r²SCAN run on Ti3Al2O in P4132 finished: states at the Fermi level per eV per atom of its element (Ti 3d) = 0.61, states at the Fermi level per eV per atom of its element (Al 3p) = 0.095, states at the Fermi level per eV per atom of its element (O 2p) = 0.047
r2SCAN+rVV10 run on LaSbOTe2 in P4/nmm finished: states at the Fermi level per eV per atom of its element (Te 5p) = 0.018